First-principles data

| Crystal | Space group | Theory | Mean interband ε2 from 800 to 2500 nm |
|---|---|---|---|
| tetragonal AuGeAs2 | I-42d, #122 | r2SCAN | 17 |
| rhombohedral Zr2V3Mo | R-3m, #166 | r2SCAN | 51 |
| Pt5Cu2Al | Pbam | r2SCAN | 66 |
| orthorhombic TaW3 | Immm, #71 | r2SCAN | 33 |
| orthorhombic Sc6Si5 | Ibam, #72 | r2SCAN | 29 |
| tetragonal TiPdZn6 | P4/mmm, #123 | r2SCAN | 32 |
| tetragonal Ba2Sc2Bi2S | I4/mmm, #139 | r²SCAN+rVV10 | 9.9 |
| ScZr3C2Te2 | P3m1 | r2SCAN | 27 |
| Hf3Zn2Al4 | C2/m | r2SCAN | 22 |
| Sc5Sn3 | P63/mcm | r2SCAN | 23 |
| monoclinic LaCeRu2Sn2 | Cm, #8 | r2SCAN | 29 |
| VRu2Ir | P1 | r2SCAN | 76 |
| ScTiCu4ZnGa | P4/mmm | r2SCAN | 29 |
| tetragonal ordered BaZn2Ga1.5Al0.5 | P-4m2, #115 | r2SCAN | 22 |
| BaPd4Au8 | I4/mmm | r2SCAN | 38 |
| LiAu6In | P-6m2 | r2SCAN | 43 |
| Ag4Ga | Fdd2 | r2SCAN | 51 |
| orthorhombic MnPt2 | Cmcm, #63 | r2SCAN | 45 |
| hexagonal Ba2Cu6As3 | P-62m, #189 | r2SCAN | 7.1 |
| orthorhombic LaYAlSi | Amm2, #38 | r2SCAN | 20 |
| Sr2Tc2Si2C | C2/m | r2SCAN | 15 |
| orthorhombic Y2CuGaGe2 | Pmm2, #25 | r2SCAN | 17 |
| tetragonal RhPt | P4/mmm, #123 | r2SCAN | 56 |
| orthorhombic Pt5Zn2Sn | Pbam, #55 | r2SCAN | 50 |
| tetragonal Pd4Au3Ga | I4/mmm, #139 | r2SCAN | 58 |
| trigonal Cs2PtHg | P-3m1, #164 | r2SCAN | 6.2 |
| Hf3GeB | Cmcm | r2SCAN | 27 |
| hexagonal LaPtAs | P63/mmc, #194 | r2SCAN | 16 |
| monoclinic GaZr2Te4 | P2/m, #10 | r²SCAN+rVV10 | 9.8 |
| tetragonal Ag7Al | P4/mmm, #123 | r2SCAN | 24 |
| tetragonal Sr2CaPd4Sb3 | P-4m2, #115 | r2SCAN | 21 |
| tetragonal CsCu4S3 | P4/mmm, #123 | r2SCAN | 3.2 |